Computed values

Calculations on triclinic ordered Sr2Cu2Te0.5S0.5Se2 (space group P-1, no. 2) with MACE-MPA-0 (machine-learned potential) yield a lowest optical phonon at the zone centre (negative if imaginary) of 45.04 cm⁻¹.
With PET-OMat-S (machine-learned potential), we obtain for orthorhombic TiRhP (space group Pnma, no. 62) a lowest optical phonon at the zone centre (negative if imaginary) of 103.9 cm⁻¹.
Calculations on orthorhombic SrTiO3 (space group Imma, no. 74) with r2SCAN (remark: doubtful) yield a hole mass (harmonic mean over directions) of 1.282 m_e.
With LDA, we obtain for monoclinic Sc2YAlN4 (space group Cm, no. 8) a calculated band gap of 0.28 eV.
With HSE06, we obtain for rhombohedral Ba6Ni5O15 (space group R32, no. 155) (at p = 6 GPa) a calculated band gap of 2.40 eV.
Calculations on rhombohedral ordered MgZr0.5Ti0.5O3 (space group R3, no. 146) (+2.4% (11-20) biaxial strain) with rigid-ion Morse (force field) yield an energy relative to the unstrained cell of 12.91 meV/atom and a mean in-plane stress, positive in tension of 7.541 GPa.
Calculations on monoclinic C6H18Br2N2Pd (space group C2/m, no. 12) with GLLB-SC yield a calculated band gap of 3.42 eV.
With EAM (force field), we obtain for Fe3Pt2 (space group P-3m1) a lowest optical phonon at the zone centre (negative if imaginary) of 106.2 cm⁻¹.
Calculations on monoclinic ordered Ti2In0.5Ga0.5 (space group C2/m, no. 12) with SevenNet-0 (machine-learned potential) (remark: doubtful: it relaxed to a cell whose proportions differ from the given one's by over 8%) yield an energy of formation of -0.28 eV/atom.
Calculations on triclinic C6H14AuN4O12 (space group P-1, no. 2) with rVV10 yield a density of states within about 0.4 eV of the Fermi level of 0.076 states/eV per atom.
Calculations on fcc Pt with vdW-DF-cx yield an elastic constant C44 of 75.49 GPa, a Poisson's ratio (Hill average) of 0.395, a longitudinal speed of sound in a polycrystal of 4.152 km/s, a transverse speed of sound in a polycrystal of 1.727 km/s and an elastic Debye temperature of 234.9 K. Experiment gives it a C44 of 76.5 GPa (fcc), a Poisson's ratio of 0.39 (298 K, annealed), a longitudinal speed of sound of 4.131 km/s (298 K, quasi-isotropic), a transverse speed of sound of 1730 m/s (293 K) and a Debye temperature of 225 K (fcc, 298 K).
Calculations on orthorhombic NaAuSe (space group Cmme, no. 67) with MACE-MPA-0 (machine-learned potential) yield an energy of formation of -0.64 eV/atom.